Calculated properties

compound	case	theory	effective coordination number of barium	d_mean(Ba), bond length [Å]	effective coordination number of hafnium	d_mean(Hf), bond length [Å]	effective coordination number of oxygen	d_mean(O), bond length [Å]
polar orthorhombic HfO2 (space group 29) with cation-site Ba at 3.12% and compensating O vacancies on 1.56% of the O sublattice	(111) thin film under +2% biaxial strain, one quasirandom Hf31BaO63 supercell	r2SCAN+rVV10	7.0	2.605	6.5	2.137	3.3	2.137